Computed values

We ran GGA-PBEsol on Al1 Nb1 Ni2 (No. 123) and found that its energy of formation is -0.45 eV per atom.

We ran PET-OMat-S (machine-learned potential) on Ge1 Ni2 P1 Y1 (No. 107) and found that its energy of formation is -0.87 eV per atom.

When Ag1 Sc1 Te2 (No. 164) is calculated with rev-vdW-DF2, the energy of formation is -0.81 eV per atom.

When Bi2 F1 Ga1 O4 (No. 12) is calculated with r²SCAN, the energy of formation is -1.66 eV per atom.

When I2 Rb1 (No. 139) is calculated with r2SCAN+D3(BJ)-ATM+SOC, the energy of formation is -1.39 eV per atom.

When Mo1 Nb7 (No. 139) is calculated with PET-MAD-S 1.6 (machine-learned potential), the energy of formation is -0.02 eV per atom.

When Cl5 I1 P3 Rh3 (No. 157) is calculated with MACE-MPA-0+D3(BJ) (machine-learned potential), the energy of formation is -0.78 eV per atom.

We ran DFT-LDA on In5 P4 Sb1 (No. 44) and found that its energy of formation is -0.18 eV per atom.

We ran r²SCAN on As1 Nb2 P1 (No. 160) and found that its energy of formation is -0.74 eV per atom.

We ran GGA-PBEsol on Al3 As3 Bi1 Ga1 (No. 25) and found that its energy of formation is -0.23 eV per atom.

We ran SevenNet-l3i5 (machine-learned potential) on Al2 Pt1 Rh1 (No. 119) and found that its energy of formation is -0.95 eV per atom.

When Au2 C1 S3 (No. 11) is calculated with r2SCAN+D3(BJ), the energy of formation is 0.10 eV per atom.

We ran r²SCAN on Ag2 Au1 C6 Li1 Na2 (No. 5) and found that its energy of formation is 0.27 eV per atom.

When HfZrTi2As2 (I4mm) is calculated with r²SCAN, the energy of formation is -1.06 eV per atom.

We ran HSE on Al5 As2 P1 Sb2 (No. 44) and found that its energy of formation is -0.48 eV per atom.

We ran optPBE-vdW on Hg3 Mg1 S1 Te3 (No. 38) and found that its energy of formation is -0.28 eV per atom.

We ran SevenNet-0 (machine-learned potential) on Pd1 Zn2 (No. 164) and found that its energy of formation is -0.31 eV per atom.

We ran r²SCAN on Au1 Bi1 Sr2 (No. 225) and found that its energy of formation is -0.99 eV per atom.

When Zn5S3Se2 (C2) is calculated with PBEsol+D3(BJ) (remark: doubtful: it includes the strain energy of another functional's geometry), the energy of formation is -0.76 eV per atom.

When Al1 B6 N4 P3 (No. 160) is calculated with r²SCAN, the energy of formation is -0.51 eV per atom.

When Al2 Ca1 Sr1 (No. 38) is calculated with DFT-LDA, the energy of formation is -0.26 eV per atom.

When As2 Br1 Ca4 Cl1 (No. 10) is calculated with r²SCAN, the energy of formation is -1.88 eV per atom.

We ran GGA-PBEsol on Al3 As1 In2 N4 (No. 160) and found that its energy of formation is -0.64 eV per atom.

When N1 Ti1 Zr1 (No. 65) is calculated with HSE, the energy of formation is -1.35 eV per atom.